crystal  space group  system  theory  remark  result
Al(CH3)3/θ-CuAl2(001) (Al termination, Cl precoverage 8.2 nm⁻²)  -  1.46 nm² cell  r²SCAN+rVV10//rev-vdW-DF2  the same calculation in rev-vdW-DF2 missed its lab check on clean surfaces; the surface itself rearranges  adsorption energy (negative if bound) -0.70 eV
Mo on W's site in free-standing monolayer 2H-WTe2  -  -  DFT-HSE06  a lower bound, as the guest's own compounds aren't counted; not checked against measurements  formation energy when neutral (W-rich, with Mo from bcc Mo) -0.62 eV; formation energy when neutral (Te-rich, with Mo from bcc Mo) -1.01 eV
Al2O3 (amorphous)  -  one N2 molecule, at one cell's bottleneck, centred 0.73 Å from the nearest atom of the undisturbed glass, closest contact N to O 1.95 Å, at the transition state  r²SCAN+rVV10  a learned potential made the glass; bonds of the glass change; for the intact gas, which may also react with the glass; the gas is partly an ion, which semilocal DFT favours; one of the path's saddles is unconfirmed, so the barrier may be too low; a lower path may be missing  harmonic wavenumber of the guest with the glass held still (highest mode) 2150 cm-1; harmonic wavenumber of the guest with the glass held still (2nd highest mode) 560 cm-1; harmonic wavenumber of the guest with the glass held still (3rd highest mode) 400 cm-1; harmonic wavenumber of the guest with the glass held still (4th highest mode) 270 cm-1; harmonic wavenumber of the guest with the glass held still (5th highest mode) 240 cm-1
polar orthorhombic (Pca21) HfO2 with Al on 6.25% of the cation sites and compensating vacancies on 1.56% of the O sites, with the dopants filling adjacent cation planes in turn, normal to the polar phase's c axis  -  stress-free, Hf30Al2O63 cell, uniform polarization reversal through the tetragonal structure  DFT-PBEsol  the same calculation in r2SCAN+rVV10 missed its lab check; the tetragonal structure is distorted; real films switch at far lower fields  intrinsic coercive field from the path's steepest slope (forward) 15.2 MV/cm; intrinsic coercive field from the path's steepest slope (backward) 9.1 MV/cm
bare Ru(0001) surface  -  reaction nPrCOOH → C4H7O2* + H* (by C-H scission; nPrCOOH = butanoic acid), 1.01 nm² cell  r²SCAN+rVV10  -  Bader charge of the reacting Ru atom at the transition state 0.04 e; Bader charge of the reacting C atom at the transition state -0.06 e; Bader charge of the reacting H atom at the transition state -0.04 e
surface reaction CH2C(N)CH2O_ads → CH2C(CH2)N_ads + O_ads on single-crystal Cu(111)  -  -  harmonic transition-state theory on rev-vdW-DF2  this method missed its lab check on barriers  log10 of the forward rate constant in s⁻¹ (200 °C) 1.7; log10 of the forward rate constant in s⁻¹ (300 °C) 3.7; log10 of the forward rate constant in s⁻¹ (400 °C) 5.2; log10 of the backward rate constant in s⁻¹ (300 °C, per site at unit coverages) 7.6
dissociative ionization of gaseous PbCl2 into PbCl + Cl⁺ + 2 e⁻ by electron impact  -  -  CCSD(T)//ωB97X-D3(BJ)  not checked against measurements  thermochemical threshold energy at 0 K 16.27 eV
alpha-quartz SiO2  P3221, #154  complex of a substitutional P impurity at the Si site and a substitutional B impurity at the Si site (PSi–BSi), charge -1, spin 1/2, about C1 symmetry  PBEsol on HSE06 geometries  this charge is never the stable one  net spin on all the B atoms 0.00 electrons; net spin on all the O atoms 0.50 electrons; net spin on all the P atoms 0.48 electrons; net spin on all the Si atoms 0.02 electrons